Calculations on orthorhombic Ca2BiSbO7 [No. 74] with r²SCAN yield an E_form of -2.13 eV/atom.
With GGA-PBEsol, we obtain for V_I^0 in monoclinic Ba2CN2BrI [No. 8] (28-atom cell) a total spin magnetic moment of the cell of 1 μ_B and a largest single-site spin moment (m_max) of 0.027 μ_B.
With HSE, we obtain for the (1 0 0) facet of orthorhombic V2TiMoO8 [No. 35] (9.7 Å film) (remark: doubtful) an EA of 6.27 eV.
Calculations on the (1 0 0) facet of tetragonal ZrPt7Si2 [No. 139] (4.0 Å film) with r2SCAN+rVV10 (remark: doubtful: it includes the strain energy of another functional's geometry) yield an E_surf of 2.36 J m⁻².
Calculations on As_Te in tetragonal Pd7SnP2Te2 [No. 139] (1 in 4) with GGA-PBEsol yield a substitution energy E_sub of 0.60 eV.
Calculations on Rh_Co (site 1 of 3) in monoclinic UCo3 [No. 12] (1 in 27) with rVV10 (remark: doubtful: it includes the strain energy of another functional's geometry) yield a substitution energy E_sub of -0.07 eV.
Calculations on cubic Mg3Gd [No. 225] with LDA (VWN) (remark: not the ground state) yield an average DOS within approximately ±0.2 eV of the Fermi level of 0.754 states/eV per atom, a mean Fermi speed of 3.833 10⁵ m/s, a spin polarisation in the vicinity of the Fermi level of -31.48 % and a largest single-site spin moment (m_max) of 6.973 μ_B.
Calculations on In_Si (4-fold site) in cubic Co3Si7 [No. 229] (1 in 28) with HSE (remark: doubtful) yield a substitution energy E_sub of 0.90 eV.
Calculations on AlIn3Ge4O14 [R-3m] with HSE (remark: doubtful: the cell and its end members may not have kept one structure) yield an enthalpy of mixing ΔH_mix from the Fd-3m end members In2Ge2O7 and Al2Ge2O7 of -6.088 meV atom⁻¹.
Calculations on As_Cu^0 in tetragonal Hf2CuAs4 [No. 115] (28-atom cell) with HSE yield an average DOS within approximately ±0.4 eV of the Fermi level of 0.280 states/eV per atom.
With rVV10, we obtain for monoclinic TiSn2S4Te2 [No. 8] an average DOS within approximately ±0.4 eV of the Fermi level of 0.325 states/eV per atom, an arithmetic mean of the Voigt and Reuss shear moduli of 15.10 GPa, a Hill-averaged Young's modulus of 39.32 GPa, a maximum zone-centre vibrational frequency of the computational cell of 321.6 cm^-1 and a ν_VRH of 0.302.
Calculations on the (1 0 0) facet of orthorhombic La2AgCu [No. 31] (4.7 Å film) with GGA-PBEsol yield an average DOS within approximately ±0.2 eV of the Fermi level of 1.218 states/eV per atom.
Calculations on the (1 0 0) facet of tetragonal Sc2MoSi2 [No. 127] (10.0 Å film) with MS1 yield a vacuum work function of 3.63 eV.
With rev-vdW-DF2, we obtain for the (100) surface of CaRuRhC2 [I-4m2] (7.4 Å film) (remark: doubtful: it includes the strain energy of another functional's geometry) an E_surf of 1.68 J m⁻².
With GGA-PBEsol, we obtain for HfTi3C2N2 [C2/m] an average volume per atom of 10.2 A^3/atom.
Calculations on the (110) surface of CoNiZnGe [F-43m] (6.0 Å film) with r²SCAN (remark: doubtful) yield an average DOS within approximately ±0.2 eV of the Fermi level of 0.522 states/eV per atom and a spin polarisation in the vicinity of the Fermi level of -16.62 %.
With PBEsol+D3(BJ), we obtain for the (11-20) facet of rhombohedral Cd3ZnS3Te [No. 160] (8.3 Å film) an ionization energy of 6.05 eV.
Calculations on V_Sr^0 (14-fold site) in orthorhombic Sr5Ge2Sb [No. 69] (32-atom cell, from the pure elements) with r²SCAN yield an E_form of 0.93 eV.
Calculations on the (11-20) facet of rhombohedral CoNiCu3 [No. 160] (5.0 Å film) with HSE yield a calculated VBM–CBM gap of 0.00 eV.
With TM, we obtain for trigonal Hf12NiPd11Ga12 [No. 143] an average DOS within approximately ±0.4 eV of the Fermi level of 0.431 states/eV per atom.
With r²SCAN, we obtain for tetragonal HfRh2Co [No. 123] an average DOS within approximately ±0.4 eV of the Fermi level of 0.621 states/eV per atom, a spin polarisation in the vicinity of the Fermi level of -41.49 % and a largest single-site spin moment (m_max) of 2.096 μ_B.
Calculations on Fe_Ni in tetragonal CoNiCu5 [No. 107] (1 in 5) with r²SCAN yield an a of 2.502 Å, a unit cell dimension c of 25.20 Å, an average distance from the dopant site to its 12 nearest neighbors of 2.508 Å and a lattice volume change on a per-atom basis of 0.582 %.
Calculations on a neutral Ni-on-Al antisite in NiAl6 [R-3] (63-atom cell, Ni-rich) with MACE-MPA-0 (machine-learned potential) yield an E_form of -1.31 eV.
With r²SCAN, we obtain for V_Si^0 (site 2 of 3) in tetragonal Ca2Pt3NiSi4 [No. 115] (30-atom cell) an average DOS within approximately ±0.4 eV of the Fermi level of 0.505 states/eV per atom.
Calculations on the (0 1 0) facet of monoclinic Ga3AlAs2Sb2 [No. 8] (4.2 Å film) with GGA-PBEsol yield an ionization energy of 5.13 eV.
With r²SCAN, we obtain for the (111) surface of La6CSb2 [Fm-3m] (11.5 Å film) an average nearest-neighbor distance of 2.749 Å, a vertical distance between the film's topmost and bottommost nuclei of 8.827 Å and a closest atom–atom distance of 2.463 Å.
With GGA-PBEsol, we obtain for V_Ti^0 (6-fold site) in monoclinic BaTi2AlO6 [No. 8] (30-atom cell, from the pure elements) (remark: doubtful: the cell, or its vacuum, may be too small for this result) an E_form of 4.58 eV.
With HISS, we obtain for the (1 1 0) facet of tetragonal Y5Ru4Ni [No. 123] (4.8 Å film) a vacuum work function of 2.86 eV.
Calculations on the (0 0 1) facet of orthorhombic LaPdIn2 [No. 63] (11.2 Å film) with GGA-PBEsol yield a vacuum work function of 3.90 eV.
With PET-OMat-S (machine-learned potential), we obtain for hexagonal Ba5Zn3Cd3 [No. 187] an E_form of -0.23 eV/atom.
Calculations on a neutral Ar interstitial in LaCoZn [P31m] (27-atom cell, from the pure elements) with PET-OMAD-S (machine-learned potential) yield an E_form of 2.00 eV.
With HSE12s+SOC, we obtain for the (1 0 0) facet of tetragonal ScAsTe [No. 129] (5.8 Å film) (remark: doubtful: this k-mesh is coarse for a metal) a vacuum work function of 4.80 eV.